Simulation summary

We ran r²SCAN on the (010) surface of TiO(SO₄)·H₂O [P2₁2₁2₁, orthorhombic] (outermost layer O, subsurface Ti, O, O, O, OSH₂, O, O, OSH₂, O, O, O, Ti, O, O, Ti, O, O, O and OSH₂) and found that its depth of empty surface states below the conduction band minimum is 0.16 eV and its azimuthally averaged tensile surface stress is 0.3 N/m. When the (101̄1) surface of rhombohedral lanthanum gallate (outermost layer half a plane of LaO, subsurface O) is calculated with r²SCAN, the depth of empty surface states below the conduction band minimum is 0.59 eV and the azimuthally averaged tensile surface stress is 0.5 N/m. When the (101) surface of SbScTe₃ [Pnma, orthorhombic] (outermost layer Sb, subsurface half a plane of Te and Te) is calculated with r²SCAN+rVV10, the depth of empty surface states below the conduction band minimum is 0.63 eV and the azimuthally averaged tensile surface stress is 0.2 N/m. When the (010) surface of RuAsTe [P21/c] (ending in As over Te) is calculated with r²SCAN, the depth of empty surface states below the conduction band minimum is 0.43 eV and the azimuthally averaged tensile surface stress is 0.5 N/m. We ran r²SCAN+rVV10 on the (011) surface of C₈H₄ClN₂OTl [P2₁/c, monoclinic] (outermost layer N (out of ON), subsurface half a plane of C, TlCl, O, O (out of ON) and C) and found that its depth of empty surface states below the conduction band minimum is 0.20 eV and its azimuthally averaged tensile surface stress is 0.0 N/m. We ran r²SCAN on the (010) surface of disodium cyanamide (Na₂CN₂) [C2/m, monoclinic] (outermost layer Na₂CN₂, subsurface Na₂CN₂) and found that its depth of empty surface states below the conduction band minimum is 0.24 eV and its azimuthally averaged tensile surface stress is 0.7 N/m. When the (101̄0) surface of hexagonal lanthanum oxide (outermost layer half a plane of O, subsurface LaO) is calculated with r²SCAN, the depth of empty surface states below the conduction band minimum is 0.66 eV and the azimuthally averaged tensile surface stress is -0.5 N/m. When the (112̄0) surface of wurtzite boron arsenide [P6₃mc, hexagonal] (outermost layer BAs, subsurface BAs) is calculated with r²SCAN, the depth of empty surface states below the conduction band minimum is 0.79 eV and the azimuthally averaged tensile surface stress is -0.3 N/m. We ran r²SCAN+rVV10 on the (010) surface of Ba₃BrGaS₄ [Pnma, orthorhombic] (outermost layer Ba, subsurface S) and found that its depth of empty surface states below the conduction band minimum is 0.20 eV and its azimuthally averaged tensile surface stress is 0.5 N/m. When the (010) surface of stannous sulfate (SnSO₄) [P1̄, triclinic] (outermost layer O, subsurface O and Sn) is calculated with r²SCAN+rVV10, the depth of empty surface states below the conduction band minimum is 0.17 eV and the azimuthally averaged tensile surface stress is 1.0 N/m. We ran r²SCAN on the (110) surface of Ag₂O₇P₂ [C2/m, monoclinic] (outermost layer 2 O, subsurface Ag) and found that its depth of empty surface states below the conduction band minimum is 0.39 eV and its azimuthally averaged tensile surface stress is 1.5 N/m. We ran r²SCAN+rVV10 on the (110) surface of K₂NaInSb₂ (potassium sodium indium antimonide) [Cmce, orthorhombic] (outermost layer K, subsurface Sb and In) and found that its depth of empty surface states below the conduction band minimum is 0.12 eV and its azimuthally averaged tensile surface stress is 0.1 N/m.